Ir2WTa (#51) was studied in r²SCAN, where its mean imaginary dielectric constant ε₂ due to interband transitions at wavelengths of 800 to 2500 nm equals 25.
PdAg6Au2 (C2/m) was studied in r²SCAN, where its mean imaginary dielectric constant ε₂ due to interband transitions at wavelengths of 800 to 2500 nm equals 15.